At the r2SCAN+rVV10 level, PS2Se2Y [#2] shows a layer thickness between outermost nuclei of 5.47 Å, a layer spacing in the crystal of 7.11 Å and a shortest contact between layers of 3.67 Å.